Calculated properties

r2SCAN meta-GGA predicts that AgBS2 (space group P21) has a shear modulus of 13.1 GPa, a modulus of elasticity in tension of 35.0 GPa, a Poisson's ratio of 0.34, a ρ of 3.96 g/cm^3, a bulk modulus B of 31.3 GPa and an AU of 3.6. r2SCAN meta-GGA predicts that SrIr4In6 (space group I-42m) has an interband ε2 at 3 eV of 10 and an interband ε2 at 5 eV of 8.7.